Calculated properties

The (11-20) surface of In2AlAs3 (P3m1) (8.5 Å film) was studied in revPBE (remark: doubtful: it includes the strain energy of another functional's geometry), where its surface energy γ equals 0.4 J/m2.

Within PBEsol, the dhcp Al (0001) surface (t_film = 7.1 Å) is found to have a surface energy γ of 0.9 J/m2. When Al (Fm-3m) is measured, the mean surface energy is 1.14 J/m² (in ultra high vacuum or helium).

the LaIrGe3 (100) surface (I4mm) (t_film = 11.2 Å) was studied in PET-OMat-S (machine-learned potential), where its surface energy γ equals 0.9 J/m2.

Within PBEsol, the ordered Cd0.25Hg0.25Zn0.5S (010) surface (Cm) (t_film = 3.9 Å) is found to have a surface energy γ of 0.3 J/m2.

Within r2SCAN, the (10-10) surface of hcp Ru (P63/mmc) (14.0 Å film) (remark: doubtful: it includes the strain energy of another functional's geometry) is found to have a surface energy γ of 3.2 J/m2.

Within PBE, the (10-10) surface of CdZrN2 (R-3m) (3.8 Å film) (remark: doubtful: it includes the strain energy of another functional's geometry) is found to have a surface energy γ of 1.2 J/m2.

the PbSn3O8 (010) surface (Cmmm) (t_film = 3.5 Å) was studied in PET-MAD-S 1.6 (machine-learned potential), where its surface energy γ equals 1.5 J/m2.

Within PBEsol, the (100) surface of PbSnSTe (Pmmn) (6.5 Å film) is found to have a surface energy γ of 0.5 J/m2.

Within rigid-ion Morse (force field), the Mg5ZnO6 (010) surface (Cmmm) (t_film = 6.3 Å) is found to have a surface energy γ of 1.1 J/m2.

The (100) surface of marcasite-type RuP2 (Pnnm) (12.8 Å film) was studied in LDA (remark: doubtful: it includes the strain energy of another functional's geometry), where its surface energy γ equals 2.9 J/m2.

the AuPS4 (100) surface (I-4) (t_film = 9.8 Å) was studied in PBE, where its surface energy γ equals -0.3 J/m2.

Within r2SCAN+rVV10, the WC-type NbN (11-20) surface (t_film = 8.8 Å) (remark: doubtful: it includes the strain energy of another functional's geometry) is found to have a surface energy γ of 3.6 J/m2.

Within r2SCAN, the (100) surface of SrCu2Sb2 (P4/nmm) (4.6 Å film) (remark: doubtful: it includes the strain energy of another functional's geometry) is found to have a surface energy γ of 0.6 J/m2.

the Pd2InAs (100) surface (Pmn21) (t_film = 7.1 Å) was studied in r2SCAN (remark: doubtful: it includes the strain energy of another functional's geometry), where its surface energy γ equals 1.1 J/m2.

Within PBE, the Ga2AlN3 (010) surface (Imm2) (t_film = 14.3 Å) is found to have a surface energy γ of 1.7 J/m2.

the Sr2PbO4-type Cd2SnO4 (010) surface (t_film = 5.0 Å) was studied in PBEsol, where its surface energy γ equals 0.9 J/m2.

Within PBEsol, the GeSc2Te4 (100) surface (I-4m2) (t_film = 5.8 Å) is found to have a surface energy γ of 0.3 J/m2.

Within PBE, the (110) surface of ZrTiGe2Si2 (F222) (4.4 Å film) is found to have a surface energy γ of 1.2 J/m2.

the KEuAu2Al2 (010) surface (Cm) (t_film = 4.9 Å) was studied in MACE-MPA-0 (machine-learned potential), where its surface energy γ equals 0.4 J/m2.

Within rigid-ion Morse (force field), the MgZn2O3 (100) surface (Cmc21) (t_film = 9.7 Å) is found to have a surface energy γ of 1.3 J/m2.

the Ni3Cu2Al5 (110) surface (P4/mmm) (t_film = 8.3 Å) was studied in PBE, where its surface energy γ equals 1.3 J/m2.

Within r2SCAN+rVV10, the CoNiSi2 (110) surface (Pmm2) (t_film = 6.5 Å) (remark: doubtful: it includes the strain energy of another functional's geometry) is found to have a surface energy γ of 1.7 J/m2.

Within PBEsol, the (010) surface of K2BiSbTe4 (C2/m) (8.9 Å film) is found to have a surface energy γ of 0.3 J/m2.

the CoNiSi4 (101) surface (P4/mmm) (t_film = 6.2 Å) was studied in PBE+rVV10L (remark: doubtful: it includes the strain energy of another functional's geometry), where its surface energy γ equals 1.5 J/m2.

Within PBEsol, the tetragonal rutile VO2 (100) surface (t_film = 4.5 Å) is found to have a surface energy γ of 0.9 J/m2.

Within PBEsol, the thortveitite-type In2Ge2O7 (110) surface (t_film = 15.7 Å) is found to have a surface energy γ of 0.9 J/m2.

Within PBE, the (010) surface of HfTaSi (Ima2) (9.5 Å film) (remark: doubtful: it includes the strain energy of another functional's geometry) is found to have a surface energy γ of 3.0 J/m2.

the Sr2CoH6 (111) surface (Fm-3m) (t_film = 17.2 Å) was studied in PBEsol (remark: doubtful: it includes the strain energy of another functional's geometry), where its surface energy γ equals 0.6 J/m2.

Within PET-OMAD-S (machine-learned potential), the MoOSe (001) surface (P213) (t_film = 11.1 Å) (remark: doubtful: the cells may differ in a second way, such as a distortion that only some of them made, so their differences needn't come from the stated change) is found to have a surface energy γ of 0.0 J/m2.

The (110) surface of ScHfCu2 (P4/mmm) (6.8 Å film) was studied in PET-OMat-S (machine-learned potential), where its surface energy γ equals 1.4 J/m2.

the ordered Hf0.5Zr0.5O2 (010) surface (Pc) (t_film = 15.1 Å) was studied in PBEsol, where its surface energy γ equals 1.9 J/m2.

The (11-20) surface of Y2ScAlO6 (R-3) (8.2 Å film) was studied in LDA (remark: doubtful: it includes the strain energy of another functional's geometry), where its surface energy γ equals 1.5 J/m2.